Task: estimate the HSE06 on r2SCAN geometries result for a Ga atom (neighbours O at 1.88, 1.89, 1.94 and 2.30 Å; H at 1.66 Å; nearest metal Zn at 2.96 Å; 1.66 Å from the defect) at an O vacancy holding one H (charge 0; as H on metal; the missing O was bonded to 2 Ga and 1 Zn; nearest metals Zn at 1.9 Å, Ga at 2.0 Å, Ga at 2.0 Å, Zn at 2.5 Å and Ga at 3.3 Å) in amorphous Ga-Zn oxide (Ga:Zn = 1:2) (remark: a learned potential made the glass; it may ionize in a larger cell; this form is never the stable one in HSE06).
Answer: N_s↑ − N_s↓ in the atom's PAW sphere 0.022 electrons, p spin population ρ_p inside the atom's PAW sphere 0.019 electrons and net spin of d character in the atom's projector augmented-wave sphere 0.002 electrons

Q: What does HSE06 on r2SCAN geometries give for an In atom (neighbours O at 2.13, 2.14, 2.15 and 2.20 Å; nearest metal Ga at 3.12 Å; 1.36 Å from the defect) at an O vacancy (charge +1; the missing O was bonded to 1 In and 2 Ga; nearest metals In at 1.4 Å, Ga at 1.8 Å, Ga at 3.2 Å, Ga at 3.3 Å and Ga at 3.4 Å) in amorphous In-Ga-Zn oxide (In:Ga:Zn = 1:4:1) (remark: a learned potential made the glass; this form is never the stable one in HSE06)?
A: The N_s↑ − N_s↓ in the atom's PAW sphere is 0.073 electrons, the p spin population ρ_p inside the atom's PAW sphere is 0.054 electrons and the net spin of d character in the atom's projector augmented-wave sphere is 0.013 electrons.

Q: What does r2SCAN meta-GGA give for a Ga atom (neighbours O at 1.84, 1.89, 1.90 and 1.90 Å; nearest metal Ga at 3.18 Å; 4.49 Å from the defect) at an O vacancy (charge +1; the missing O was bonded to 4 Ga; nearest metals Ga at 1.8 Å, Ga at 2.2 Å, Ga at 2.2 Å, Ga at 2.3 Å and Ga at 3.4 Å) in Ga2O3 in the amorphous state (remark: a learned potential made the glass; this form is never the stable one in HSE06)?
A: The N_s↑ − N_s↓ in the atom's PAW sphere is 0.002 electrons, the p spin population ρ_p inside the atom's PAW sphere is 0.001 electrons and the net spin of d character in the atom's projector augmented-wave sphere is 0.001 electrons.

Task: estimate the r2SCAN meta-GGA result for a Zn atom (neighbours O at 1.91, 1.99 and 2.06 Å; nearest metal Zn at 2.87 Å; 1.91 Å from the defect) at an O vacancy (charge +1; the missing O was bonded to 4 Zn; nearest metals Zn at 1.9 Å, Zn at 1.9 Å, Zn at 2.1 Å, Zn at 2.8 Å and Ga at 3.3 Å) in gallium zinc oxide (amorphous, 1 Ga per 1 Zn) (remark: a learned potential made the glass; this form is never the stable one in HSE06).
Answer: N_s↑ − N_s↓ in the atom's PAW sphere 0.042 electrons, p spin population ρ_p inside the atom's PAW sphere 0.032 electrons and net spin of d character in the atom's projector augmented-wave sphere 0.012 electrons

Q: What does r2SCAN meta-GGA give for an In atom (neighbours O at 2.08, 2.13, 2.19, 2.22, 2.27 and 2.40 Å; nearest metal Ga at 3.08 Å; 4.6 Å from the defect) at an O vacancy holding two H (charge +1; as two H on metals; the missing O was bonded to 1 In and 3 Zn; nearest metals Zn at 2.0 Å, Zn at 2.1 Å, In at 2.2 Å, Zn at 2.8 Å and Zn at 3.3 Å) in a-In–Ga–Zn–O with cation ratio In:Ga:Zn = 3:1:1 (remark: a learned potential made the glass; the structure isn't a minimum in HSE06; this form is never the stable one in HSE06)?
A: The N_s↑ − N_s↓ in the atom's PAW sphere is -0.001 electrons, the p spin population ρ_p inside the atom's PAW sphere is -0.001 electrons and the net spin of d character in the atom's projector augmented-wave sphere is 0.002 electrons.

Q: What does LAK on r2SCAN geometries give for an O atom (neighbours Zn at 1.97 Å (which has 4 O), In at 2.09 Å (3 O), In at 2.31 Å (6 O), In at 2.40 Å (5 O); 3.37 Å from the defect) at an O vacancy holding one H (charge 0; as H on metal; the missing O was bonded to 3 In; nearest metals In at 1.7 Å, Zn at 2.4 Å, In at 2.5 Å, Zn at 2.5 Å and Zn at 3.2 Å) in indium zinc oxide (amorphous, 2 In per 1 Zn) (remark: a learned potential made the glass; the structure isn't a minimum in HSE06; it may ionize in a larger cell; this form is never the stable one in HSE06)?
A: The N_s↑ − N_s↓ in the atom's PAW sphere is 0.003 electrons and the p spin population ρ_p inside the atom's PAW sphere is 0.066 electrons.

Q: What does HSE06 on r2SCAN geometries give for an O atom (neighbours Zn at 1.93 Å (which has 3 O), In at 2.04 Å (5 O), In at 2.09 Å (5 O); 3.02 Å from the defect) at an O vacancy (charge +1; the missing O was bonded to 1 In and 3 Zn; nearest metals Zn at 1.5 Å, Zn at 2.1 Å, In at 2.5 Å, Zn at 3.5 Å and Ga at 3.6 Å) in a-In–Ga–Zn–O with cation ratio In:Ga:Zn = 2:1:2 (remark: a learned potential made the glass; it may ionize in a larger cell; this form is never the stable one in HSE06)?
A: The N_s↑ − N_s↓ in the atom's PAW sphere is 0.004 electrons and the p spin population ρ_p inside the atom's PAW sphere is 0.033 electrons.

Q: What does r2SCAN meta-GGA give for an In atom (neighbours O at 2.06, 2.07, 2.12, 2.22, 2.37 and 2.42 Å; nearest metal Zn at 2.96 Å; 4.57 Å from the defect) at an O vacancy (charge +1; the missing O was bonded to 3 In and 1 Ga; nearest metals In at 1.7 Å, Ga at 2.0 Å, In at 2.5 Å, In at 2.5 Å and Zn at 3.3 Å) in amorphous InGaZnO4 of low density (5.53 g/cm³) (remark: a learned potential made the glass; this form is never the stable one in HSE06)?
A: The N_s↑ − N_s↓ in the atom's PAW sphere is 0.002 electrons, the p spin population ρ_p inside the atom's PAW sphere is 0.001 electrons and the net spin of d character in the atom's projector augmented-wave sphere is 0.001 electrons.

Task: estimate the LAK on r2SCAN geometries result for an In atom (neighbours O at 2.07, 2.09, 2.12 and 2.23 Å; nearest metal Ga at 2.87 Å; 1.93 Å from the defect) at an O vacancy (charge +1; the missing O was bonded to 1 In, 2 Ga and 1 Zn; nearest metals Ga at 1.8 Å, In at 1.9 Å, Ga at 2.1 Å, Zn at 2.5 Å and Zn at 3.5 Å) in amorphous In-Ga-Zn oxide (In:Ga:Zn = 1:2:1) (remark: a learned potential made the glass; this form is never the stable one in HSE06).
Answer: N_s↑ − N_s↓ in the atom's PAW sphere 0.039 electrons, p spin population ρ_p inside the atom's PAW sphere 0.073 electrons and net spin of d character in the atom's projector augmented-wave sphere 0.015 electrons

Q: What does LAK on r2SCAN geometries give for a Ga atom (neighbours O at 1.87, 1.88, 1.89 and 1.89 Å; nearest metal Ga at 2.92 Å; 1.98 Å from the defect) at an O vacancy (charge +1; the missing O was bonded to 2 Ga and 1 Zn; nearest metals Ga at 1.9 Å, Ga at 2.0 Å, Zn at 2.5 Å, Ga at 3.0 Å and Ga at 3.2 Å) in amorphous Ga-Zn oxide (Ga:Zn = 5:1) (remark: a learned potential made the glass; this form is never the stable one in HSE06)?
A: The N_s↑ − N_s↓ in the atom's PAW sphere is 0.019 electrons, the p spin population ρ_p inside the atom's PAW sphere is 0.023 electrons and the net spin of d character in the atom's projector augmented-wave sphere is 0.010 electrons.

Q: What does HSE06 on r2SCAN geometries give for an In atom (neighbours O at 1.99, 2.04 and 2.10 Å; nearest metal Ga at 2.82 Å; 2.17 Å from the defect) with the most spin in its sphere at an O vacancy (charge +1; the missing O was bonded to 1 In and 2 Ga; nearest metals Ga at 1.5 Å, Ga at 2.1 Å, In at 2.2 Å, Ga at 3.4 Å and Ga at 3.4 Å) in amorphous In-Ga oxide (In:Ga = 1:2) (remark: a learned potential made the glass; this form is never the stable one in HSE06)?
A: The N_s↑ − N_s↓ in the atom's PAW sphere is 0.067 electrons, the p spin population ρ_p inside the atom's PAW sphere is 0.093 electrons and the net spin of d character in the atom's projector augmented-wave sphere is 0.010 electrons.

Task: estimate the r2SCAN meta-GGA result for an O atom (neighbours In at 2.05 Å (which has 4 O), Zn at 2.10 Å (4 O), Zn at 2.11 Å (4 O), In at 2.19 Å (5 O); 2.87 Å from the defect) at an O vacancy (charge +1; the missing O was bonded to 4 In; nearest metals In at 2.1 Å, In at 2.3 Å, In at 2.4 Å, In at 2.4 Å and Zn at 3.3 Å) in indium zinc oxide (amorphous, 1 In per 1 Zn) (remark: a learned potential made the glass; it may ionize in a larger cell; this form is never the stable one in HSE06).
Answer: N_s↑ − N_s↓ in the atom's PAW sphere 0.004 electrons and p spin population ρ_p inside the atom's PAW sphere 0.029 electrons

Q: What does HSE06 on r2SCAN geometries give for a Zn atom (neighbours O at 1.95, 1.97, 1.98 and 2.10 Å; nearest metal Zn at 2.69 Å; 5.27 Å from the defect) at an O vacancy (charge +1; the missing O was bonded to 4 Zn; nearest metals Zn at 1.8 Å, Zn at 1.9 Å, Zn at 2.4 Å, Zn at 3.0 Å and Zn at 3.1 Å) in amorphous Ga-Zn oxide (Ga:Zn = 1:5) (remark: a learned potential made the glass; this form is never the stable one in HSE06)?
A: The N_s↑ − N_s↓ in the atom's PAW sphere is 0.002 electrons, the p spin population ρ_p inside the atom's PAW sphere is 0.002 electrons and the net spin of d character in the atom's projector augmented-wave sphere is 0.001 electrons.

Q: What does HSE06 on r2SCAN geometries give for a Zn atom (neighbours O at 1.92, 1.94 and 1.96 Å; nearest metal Zn at 2.75 Å; 1.72 Å from the defect) at an O vacancy (charge +1; the missing O was bonded to 2 In and 2 Zn; nearest metals Zn at 1.7 Å, In at 2.3 Å, In at 2.8 Å, Zn at 3.1 Å and Ga at 3.1 Å) in a-In–Ga–Zn–O with cation ratio In:Ga:Zn = 1:1:2 (remark: a learned potential made the glass; it may ionize in a larger cell; this form is never the stable one in HSE06)?
A: The N_s↑ − N_s↓ in the atom's PAW sphere is 0.043 electrons, the p spin population ρ_p inside the atom's PAW sphere is 0.041 electrons and the net spin of d character in the atom's projector augmented-wave sphere is 0.011 electrons.

Task: estimate the r2SCAN meta-GGA result for an In atom (neighbours O at 2.08, 2.09, 2.13, 2.14 and 2.18 Å; nearest metal Zn at 2.85 Å; 5.18 Å from the defect) at an O vacancy holding one H (charge 0; as H on metal; the missing O was bonded to 2 In and 1 Zn; nearest metals In at 2.3 Å, Zn at 2.5 Å, Zn at 2.6 Å, In at 2.7 Å and In at 2.8 Å) in amorphous In-Zn oxide (In:Zn = 1:5) (remark: a learned potential made the glass; the structure isn't a minimum in HSE06; this form is never the stable one in HSE06).
Answer: N_s↑ − N_s↓ in the atom's PAW sphere 0.003 electrons, p spin population ρ_p inside the atom's PAW sphere 0.003 electrons and net spin of d character in the atom's projector augmented-wave sphere 0.001 electrons

Task: estimate the HSE06 on r2SCAN geometries result for an In atom (neighbours O at 2.04, 2.07, 2.13 and 2.15 Å; nearest metal Zn at 3.14 Å; 2.51 Å from the defect) at an O vacancy holding one H (charge 0; as H on metal; the missing O was bonded to 1 In and 2 Ga; nearest metals In at 1.9 Å, Zn at 2.0 Å, In at 2.4 Å, In at 2.5 Å and Ga at 3.4 Å) in a-In–Ga–Zn–O with cation ratio In:Ga:Zn = 4:1:1 (remark: a learned potential made the glass; the structure isn't a minimum in HSE06; this form is never the stable one in HSE06).
Answer: N_s↑ − N_s↓ in the atom's PAW sphere -0.001 electrons, p spin population ρ_p inside the atom's PAW sphere 0.000 electrons and net spin of d character in the atom's projector augmented-wave sphere 0.004 electrons